Computed values

ordered Mg₀.₅Cd₀.₅Te (C2/m, monoclinic) by DFT-LDA -> volume 26 Å³/atom
Ru₂Si₂U (C2/m, monoclinic), yttrium replacing uranium (Y_U), 1 in 6 by DFT-LDA -> density of states within about 0.4 eV of the Fermi level 1.264 states/eV per atom, spin polarisation near the Fermi level 10.35 %, net spin moment of the cell 1.699 μB, largest spin moment on one atom 1.490 μB
In₃Ti (I4/mmm, tetragonal), (100) slab, 4.2 Å film by HSE -> calculated band gap 0.0 eV
KNaRbSb (F4̄3m, cubic) by r²SCAN -> calculated band gap 1.3 eV
MgRh2NiC (P4/mmm), Ru substituting for Rh, 1 in 12 by PET-OMat-S (machine-learned potential) -> substitution energy 0.6 eV
PtSe₃TeV (Pm, monoclinic), 2D slab, 2 layers by TM -> net magnetic moment 0.2 μB/atom
SnSb3Te6 (Cm), sheet, 2 layers by HSE06+D3(BJ) -> work function 5.0 eV
SeTe₂Ti₃ (C2/m, monoclinic) by MACE-MPA-0 (machine-learned potential) (remark: doubtful: it includes the strain energy of another functional's geometry) -> energy of mixing from TiTe and TiSe in the P4/nmm structure 12.10 meV/atom
C₂PSnTi₄ (P6̄m2, hexagonal), (112̄0) slab, 4.7 Å film by HSE -> work function 3.9 eV
CZSiS (Pmn2₁, orthorhombic), germanium replacing silicon (Ge_Si), 1 in 4 by HSE -> calculated widest gap near the Fermi level 2.357 eV, calculated gap between filled and empty levels 2.357 eV; vs lab value: undoped Cu2ZnSiS4 (orthorhombic, wurtzite-derived, Pmn21): band gap 2.94 eV
GaHf₄Zn (P4/mcc, tetragonal), (101) slab, 6.1 Å film by HSE03 (remark: doubtful: it includes the strain energy of another functional's geometry) -> surface energy 1.9 J/m2
MgNiSn₂ (Cmmm, orthorhombic), (100) slab, 6.9 Å film by HSE12s (remark: doubtful: it includes the strain energy of another functional's geometry) -> surface energy 0.8 J/m2